{"compound": "SbTe3", "space_group": "P4/mmm", "method": "r2SCAN+rVV10", "N(EF) with SOC [per eV per atom]": 0.56}
{"compound": "ZnIr4Sr2Ge3", "space_group": "P-4m2", "method": "DFT (r2SCAN)", "N(EF) with SOC [per eV per atom]": 0.36}
{"compound": "InAu2Ca2", "space_group": "Immm", "method": "DFT (r2SCAN)", "N(EF) with SOC [per eV per atom]": 0.51}
{"compound": "SnAl5Ca3Ba2", "space_group": "P-6m2", "method": "DFT (r2SCAN)", "N(EF) with SOC [per eV per atom]": 0.26}
{"compound": "Ag2FeSn3Se8", "space_group": "R-3m", "method": "DFT (r2SCAN)", "N(EF) with SOC [per eV per atom]": 0.28}
{"compound": "SrNi4Sn6", "space_group": "I-42m", "method": "DFT (r2SCAN)", "N(EF) with SOC [per eV per atom]": 0.54}
{"compound": "Al6WZr", "space_group": "P4/mmm", "method": "DFT (r2SCAN)", "N(EF) with SOC [per eV per atom]": 0.30, "cohesive energy per atom with spin-orbit coupling (SOC) [eV per atom]": 4.67}
{"compound": "NiHfSi", "space_group": "Pnma", "method": "DFT (r2SCAN)", "N(EF) with SOC [per eV per atom]": 0.13, "cohesive energy per atom with spin-orbit coupling (SOC) [eV per atom]": 5.99}